Simulation summary

Within DFT-PBEsol, Cu4La5P4O4Cl2 (I4/mmm, No. 139) is found to have a DOS within ~0.4 eV of EF of 0.169 states/eV per atom.
A Mg-for-Zn substitution (Mg_Zn) in ZnAuZr2 (I4/mmm, No. 139) (substitution level 1/8) was studied in DFT-PBEsol, where its DOS within ~0.4 eV of EF equals 0.922 states/eV per atom.